Computed values

sinoite (Si2ON2), K incorporated on the Si sublattice by G₀W₀@r2SCAN + r2SCAN relaxation energies (remark: an unsure finite-size correction; the host's gap may be too narrow; the carriers probably lie mostly on the host's atoms; not converged with the cell's size; not checked against measurements) → transition level above valence band (-2/-3) 4.11 eV
monoclinic HfO2 (space group P21/c), La on Hf's site next to a vacancy of O, charge +1, on the O site with 3 Hf at 2.04 to 2.14 Å, atom: Hf with 6 O at 2.02 to 2.15 Å, 2.3 Å from the defect by r2SCAN ΔSCF (remark: such values missed their lab check, which had only other elements; the frozen core may make Hf's shifts 10 to 20% too large) → core-level Hf 4f binding-energy shift (relative to the perfect crystal) 0.46 eV, initial-state part of the Hf 4f shift (relative to the perfect crystal) 0.44 eV, final-state (screening) part of the Hf 4f shift (relative to the perfect crystal) 0.02 eV